* Ca6MgCu2 in Immm: r²SCAN volume per atom 31.2 Å3/atom
* TiW3 in Immm: r²SCAN plasma energy ħω_p 5.71 eV, root mean square (RMS) electron velocity on the Fermi surface 5.13 ×10⁵ m/s, resistivity–mean free path product (ρλ) 8.94 ×10⁻¹⁶ Ω m², minimum plasma frequency 4.84 eV, ħω_p (max) 6.28 eV, electrical resistivity times electron mean free path (ρ·λ) for transport along the best axis 7.64 ×10⁻¹⁶ Ω m²
* CaCuScTe2S in Cmcm: r²SCAN shifted to the HSE06 gap refractive index n along [100] at λ = 589 nm 3.29, refractive index along the b axis at 589 nm 3.55, refractive index along the c axis at 589 nm 3.44
* MgRh4Ga3 in R-3m: r²SCAN (remark: metallic, and in good metals electrons carry most of the heat) electronic thermal conductivity κe at 300 K estimated using the Wiedemann-Franz law 170 W/mK, B/G ratio 2.03, longitudinal speed of sound 5.70 km s⁻¹, transverse wave speed cT 3.11 km s⁻¹, Debye velocity 3.46 km s⁻¹, Debye temperature 431 K, κL,min 1.2 W/mK
* NaFe3V3O12 in P1: HSE06 calculated smallest direct gap 1.11 eV
* C7H16N2O4 in P2_1: r²SCAN+rVV10 electron occupation of the 2p subshell per carbon atom 2.6, band center ε_2p − E_VBM of occupied C states -4.78 eV, electron occupation of the 1s subshell per hydrogen atom 0.6, band center ε_1s − E_VBM of occupied H states -5.44 eV, electron occupation of the 2p subshell per oxygen atom 4.7, band center ε_2p − E_VBM of occupied O states -2.68 eV
* Sr2PdPtN in P4/mmm: r²SCAN electron occupation of the 4d subshell per palladium atom 9.8, DOS-weighted average of E − EF over occupied Pd 4d states -2.08 eV, electron occupation of the 5d subshell per platinum atom 8.6, DOS-weighted average of E − EF over occupied Pt 5d states -3.97 eV, electron occupation of the 2p subshell per nitrogen atom 4.4, DOS-weighted average of E − EF over occupied N 2p states -4.68 eV
* Y3Co2B2N3 in I4/mmm: r²SCAN net magnetization 0.017 T, spin polarization at EF -26 %